Crystal  System  Theory  Remark  Result
tetragonal (P42/nmc) ZrO<sub>2</sub> doped with Sn on 3.12% of the cation sites, plus uncompensated vacancies on 1.56% of the O sites  stress-free, one quasi-random Zr31SnO63 cell  r²SCAN  not checked against measurements  minimum pseudocubic lattice parameter 5.095 angstrom; intermediate pseudocubic lattice parameter 5.095 angstrom; longest pseudocubic axis 5.233 angstrom
amorphous In-Zn oxide (In:Zn = 1:1)  In atom (bonded to 5 O; to 6 O without the defect; 2.41 Å from the defect) at an O vacancy (charge +2; the missing O was bonded to 3 In and 2 Zn; nearest metals In at 2.0 Å, In at 2.4 Å, Zn at 2.5 Å, Zn at 2.7 Å and In at 2.7 Å)  LAK on r2SCAN geometries  such values missed their lab check, which had only other elements; a learned potential made the glass  QCC C_Q for In-115 -292 MHz
clean m-HfO<sub>2</sub>(-111)  C atom (bonded to 3 H and Si; one of 3 alike) of intact adsorbed SiMe3(NMe2), coverage 0.76 per nm²  HSE06 ΔSCF on r2SCAN+rVV10 geometries  not checked against measurements  ΔBE(C 1s) vs. C bonded to 3 H and 1 Si in Me3SiNMe2(g) 0.30 eV
amorphous In-Zn oxide (In:Zn = 1:2)  O atom (of those within 4 Å) whose 1s level changes most at an O vacancy (charge +2)  HSE06 ΔSCF on r2SCAN geometries  not checked against measurements; a learned potential made the glass; without the cell's charged background, about 0.2 eV higher per unit of positive charge; some sites aren't minima in HSE06; some sites include a lasting rearrangement of the glass  site-averaged O 1s CLS (8 sites, site BE minus mean O BE in the defect-free film) 0.40 eV; lowest of 8 site-resolved oxygen 1s binding-energy shifts, with the oxygen mean in the defect-free film taken as zero 0.11 eV; O 1s BE shift vs. the defect-free film's O mean (highest of 8 sites) 0.58 eV
amorphous Ga-Zn oxide (Ga:Zn = 1:1)  Ga atom (bonded to 4 O; 3.25 Å from the defect) at interstitial H (charge -1; as H on metal; nearest metals Zn at 1.7 Å, Zn at 1.9 Å, Ga at 2.4 Å, Ga at 3.2 Å and Zn at 3.3 Å)  r²SCAN  not checked against measurements; a learned potential made the glass; usually not the lowest form at this charge; without the cell's charged background, about 0.2 eV higher per unit of positive charge; with the core hole its sign may differ  initial-state Ga 1s core-level binding energy shift relative to the Ga average in the defect-free film -0.06 eV; Ga 1s BE shift (initial state only, same atom, defective minus pristine) 0.04 eV
formation of cyclo[C(CHCH<sub>3</sub>)CHCHCHCH]* and OH* from adsorbed ethylcyclopentadienyl and O* on Rh(111)  -  rev-vdW-DF2  the barrier may be too low, as DFT didn't follow the whole path  breaking C-H bond distance at the TS 1.44 angstrom; H–O distance in the transition state, forming bond 1.14 angstrom; ν<sub>imag</sub> of the transition state (magnitude, slab frozen) 890 cm⁻¹; net QTAIM charge on the adsorbate in the transition state -0.69 e; zero-point energy correction to the forward activation energy -0.13 eV
the reaction Ru(cyclo[CH2CHCHCHCHCH])* → Ru* + cyclo[CH2CHCHCHCHCH]* on Ru(0001) precovered with 9.8 O per nm²  1.02 nm² cell  rev-vdW-DF2  this method missed its lab check on clean surfaces' barriers; the barrier may be too high, as the path starts above the reactants' lowest state; the layer rearranges into a higher form than its reference, and a lower one may exist; the clean surface's value is doubtful; DFT didn't follow the whole path; it binds differently on the clean surface  ΔE<sub>TS</sub> relative to the clean surface (gas-phase reference for both) 2.40 eV
ZnCl<sub>2</sub> adsorbed on the Ni(111) surface  -  rev-vdW-DF2  some starts fell apart, so it may be short-lived  minimum bond length from adsorbed-species zinc to surface nickel 2.43 angstrom; minimum bond length from adsorbed-species chlorine to surface nickel 2.31 angstrom; zinc–chlorine bond length in the adsorbate 2.36 angstrom
monoclinic ZrO<sub>2</sub>  C-for-O substitution adjacent to a C-for-O substitution, charge +4, at a 3-fold site of O, C1 symmetry, atom: the other of the defect's two C, with 1 C, 2 O and 3 Zr as neighbours  r²SCAN  -  Einstein wavenumber ν̃_E in the stiffest direction with the remaining atoms held fixed 1219 cm⁻¹; middle principal Einstein frequency of the atom with the rest of the lattice held fixed 925 cm⁻¹; single-atom vibrational frequency in the softest direction with all other atoms frozen 679 cm⁻¹
amorphous SiO<sub>2</sub> with 4.1 OH per 100 Å² of surface  reaction O-H* + HfCl4 → O-HfCl3* + HCl at a full inhibitor layer of 2,2,6,6-tetramethyl-3,5-heptanedione (enol) (bound by Hthd + OH* → C11H19O2* + H2O; 1.4 per nm²), 1.45 nm² cell  ωB97M-V//r2SCAN+rVV10  not checked against measurements; one patch of a glass that a learned potential made; the reference layer relaxed to a lower form; the slab has a lower form  adsorbed-product state energy with respect to the isolated reactants -0.67 eV; overall reaction energy, separated reactants to separated products -0.87 eV
reaction 1/2 [RhCl(CO)2]2(g) + 2 AlI3(g) → RhAl(s) + AlClI2(g) + 2 CO(g) + 2 I2(g)  -  rev-vdW-DF2  this method missed its lab check, putting depositions too far uphill  reaction energy (electronic) 2.12 eV; reaction free energy at 200 °C with each gas at 1 bar 0.46 eV; reaction free energy at 300 °C with each gas at 1 bar 0.14 eV; reaction free energy at 400 °C with each gas at 1 bar -0.17 eV
Al-doped polar orthorhombic Hf<sub>0.5</sub>Zr<sub>0.5</sub>O<sub>2</sub> (Pca2₁) with Al on 6.25% of cation sites and charge-compensating vacancies on 1.56% of O sites  clamped to the polar phase's (001) plane at +2% biaxial strain, in its own lowest orientation, one quasi-random Hf15Zr15Al2O63 cell  HSE06 on r2SCAN+rVV10 geometries  not checked against measurements  theoretical band gap (counting any defect levels) 5.09 eV